formula  space group  theory  result
Y₆C₂Se₂S  No. 12  r²SCAN  minimum yttrium–carbon bond distance d_min 2.51 Å; minimum yttrium–sulfur bond distance d_min 2.73 Å; minimum yttrium–selenium bond distance d_min 2.84 Å
HeSiO2  R-3c  r²SCAN  volume 12.4 Å³ per atom
Ce(SO₄)(OH)  No. 14  r²SCAN+U  elastic stiffness C44 31.0 GPa; elastic stiffness C55 56.3 GPa; elastic stiffness C66 30.3 GPa; elastic stiffness C15 -1.9 GPa; elastic stiffness C25 5.1 GPa; elastic stiffness C35 -4.0 GPa
CrFe₃Pt₁₂  No. 123  r²SCAN  volume 14.7 Å³ per atom
Sn(NH₂)₂F₂  No. 12  r²SCAN+rVV10  m_e* along b 0.29 m₀; effective electron mass at 21° to the a* axis 0.47 m₀; electron effective mass in a direction tilted 21 degrees from the c axis 0.58 m₀
HgZnS2  Pmn21  r²SCAN + SOC  SOC-induced valence-band spin splitting 6 meV; spin-splitting coefficient α_VB 0.28 eV Å; spin-orbit-induced spin splitting in the conduction band 0.00 meV; conduction-band spin-splitting constant α 0.05 eV Å
Mg₄Pt₂Au₃  No. 12  r²SCAN  Pt 5d orbital occupancy per atom 9.4; centre of gravity of the occupied Pt 5d states with respect to the Fermi energy -3.10 eV; Au 5d orbital occupancy per atom 9.8; centre of gravity of the occupied Au 5d states with respect to the Fermi energy -5.02 eV
V₃Mo₂Rh  No. 123  r²SCAN  Re ε_r at 633 nm wavelength -9.8; dielectric loss factor ε″ at 633 nm wavelength 32
Sr₂ScInSe₅  No. 36  r²SCAN+rVV10 shifted to the HSE06 gap  computed absorption onset relative to the band gap 0.11 eV; direct absorption onset at α = 10 μm⁻¹ 3.12 eV; absorption coefficient at 589 nm from direct transitions 0.00 per μm; limiting efficiency of a 0.5-micrometre-thick solar cell based on the direct absorption spectrum 13.9 %
C4H10I3NZr  P-1  r²SCAN+rVV10  C 2p orbital occupancy per atom 3.1; VBM-referenced center of mass of the occupied C 2p partial DOS -4.94 eV; I 5p orbital occupancy per atom 5.3; VBM-referenced center of mass of the occupied I 5p partial DOS -1.73 eV
olivine-type CaYGaO₄  No. 62  r²SCAN  Bader partial charge averaged over Ca sites 1.58 e; Bader partial charge averaged over Y sites 2.27 e; Bader partial charge averaged over Ga sites 1.86 e; Bader partial charge averaged over O sites -1.43 e
Rb2MnSeS2  C2/m  r²SCAN+rVV10  density of states effective mass for electrons 8.1 m₀; effective density of states in the conduction band at room temperature 5.8e+20 cm⁻³; energy of the next same-spin conduction band above the lowest conduction band 0.00 eV; effective mass of holes 11 m₀; m_dh* 11 m₀; effective density of states for holes at room temperature 9e+20 cm⁻³
Sr₄ZnGa₂  No. 139  r²SCAN  Sr-4d N(E_F) per eV per Sr atom 0.41; Zn-3d N(E_F) per eV per Zn atom 0.005; Ga-4s N(E_F) per eV per Ga atom 0.019; Ga-4p N(E_F) per eV per Ga atom 0.93
BaCuSn  No. 12  r²SCAN  elastic stiffness C44 17.8 GPa; elastic stiffness C55 8.2 GPa; elastic stiffness C66 17.6 GPa; elastic stiffness C15 2.9 GPa; elastic stiffness C25 2.0 GPa; elastic stiffness C35 -1.5 GPa
Pd6CuAg2  Fmmm  r²SCAN  ratio of absorption cross-section to particle volume for a small sphere suspended in water at wavelengths of 400 to 700 nm 20 μm²/μm³; ratio of absorption cross-section to particle volume for a small sphere suspended in water at wavelengths of 700 to 1350 nm 4.1 μm²/μm³
MgPd₅Ga  No. 123  r²SCAN  bare intraband plasma frequency ħω_p 5.06 eV; minimum principal-axis bare plasma energy ħω_p,min 4.80 eV; −ε_1/ε_2 at 633 nm 0.25; α_s (opaque sample) 39 %; daylight transmittance of a 10 nm film 26 %; hyperbolic window width 0.00 eV